a (2 0 1)-oriented orthorhombic Sc3ZrN4 surface in Cmmm (terminated by Sc3ZrN4 over Sc3ZrN4) was studied in r²SCAN, where its tensile surface stress averaged over directions equals 3.0 N/m.
Within r²SCAN, a (0 1 0)-oriented orthorhombic SmCoSi2 surface in Cmcm (terminated by Si over Sm) is found to have a tensile surface stress averaged over directions of -2.0 N/m.
The (1 0 -1) face of monoclinic cesium tetraiodomercurate(II) (Cs2HgI4) in P2_1/m (terminated by Cs over I) was studied in r2SCAN+rVV10, where its tensile surface stress averaged over directions equals 0.0 N/m.
Within r²SCAN, the (31-2) surface of Ag2PbO2 in C2/c (ending in half a plane of Ag over O) is found to have a tensile surface stress averaged over directions of 0.1 N/m.
Within r2SCAN+rVV10, a (1 0 0)-oriented monoclinic Bi3ScSe6 surface in P2_1/m (terminated by Bi over Se) is found to have a tensile surface stress averaged over directions of -1.3 N/m.
Within r²SCAN, a (1 0 0)-oriented orthorhombic WMo2Al surface in Ama2 (terminated by a half-occupied layer of Mo over WMoAl) is found to have a tensile surface stress averaged over directions of 2.2 N/m.
The (110) surface of YVO2(SeO3)2 in Aem2 (ending in O over O and O) was studied in r²SCAN, where its tensile surface stress averaged over directions equals 0.0 N/m.
Within r²SCAN, a (1 1 -1)-oriented monoclinic FeTi4S8 surface in C2/m (terminated by 2 S over 2 Ti) is found to have a tensile surface stress averaged over directions of 0.4 N/m.
a (1 0 0)-oriented rock-salt scandium monoselenide surface (terminated by ScSe over ScSe) was studied in r²SCAN, where its tensile surface stress averaged over directions equals 3.3 N/m.
a (10-10)-oriented hexagonal TmNi2Al3 surface in P6/mmm (terminated by a half-occupied layer of Al over Ni) was studied in r²SCAN, where its tensile surface stress averaged over directions equals 1.4 N/m.
The (01-12) surface of Hf5Al2C3 in R-3m (ending in Al over Hf, Hf, C and HfC) was studied in r²SCAN, where its tensile surface stress averaged over directions equals 1.6 N/m.
Within r²SCAN, the (10-14) surface of SmZnSn in P63/mmc (ending in Zn over Sn, Sn, Zn and 4 Sm) is found to have a tensile surface stress averaged over directions of 1.1 N/m.
a (0 0 1)-oriented tetragonal AgZn2GaSe4 surface in I-42m (terminated by a half-occupied layer of Zn over 2 Se) was studied in r²SCAN, where its tensile surface stress averaged over directions equals -0.1 N/m.
a (1 1 0)-oriented antiperovskite Fe3PtN surface (terminated by a half-occupied layer of Fe over FePtN) was studied in r²SCAN, where its tensile surface stress averaged over directions equals 0.6 N/m.
Within r²SCAN, a (01-12)-oriented rhombohedral Fe3SnGe surface in R-3m (terminated by FeGe over 2 Fe) is found to have a tensile surface stress averaged over directions of 0.9 N/m.
a (1 0 0)-oriented cubic CsNa2Si17 surface in Fd-3m (terminated by a half-occupied layer of Na over 2 Si) was studied in r²SCAN, where its tensile surface stress averaged over directions equals -0.2 N/m.